Compound	Space group	Method	Remark	net magnetization [μB per atom]
NiTi11O24	No. 3	r²SCAN+U	-	0.00
LuZrN2	No. 51	DFT-PBEsol	-	0.00
CsLa2SbS2	P-3m1	r²SCAN+rVV10	-	0.00
SrTh3CN3	I4/mmm	hybrid DFT (HSE06)	-	0.00
NiCu4C4	P-3m1	DFT (r2SCAN)	the magnetic order is undecided	0.03
yttrium(III) oxide	No. 137	DFT (r2SCAN)	-	0.00
LuBi	P63/mmc	r²SCAN+rVV10	-	0.00
KCuGe	P213	DFT (r2SCAN)	-	0.00
K2ZrSnTe4	No. 13	r²SCAN+rVV10	-	0.00
W9FeAl	No. 160	DFT (r2SCAN)	-	0.00
Ge16PF31	No. 1	r²SCAN+D4	the magnetic order is undecided	0.04
Zn3In3GaAl3SnSbN12	P1	r²SCAN+rVV10	-	0.00